Within r²SCAN+rVV10, K3Sc2HfTe6 (C2/m) is found to have a volume per atom of 31.4 A^3/atom.